We ran ωB97M-V/C-PCM//B3LYP-D4 with no outer waters and a literature proton hydration energy on the aqueous half-reaction [VF(H2O)5]²⁺ + e⁻ ⇌ [VF(H2O)5]⁺ (remark: the same calculation in ωB97M-V/SMD missed its lab check) and found that its standard redox potential (vs. SHE) is 0.38 V.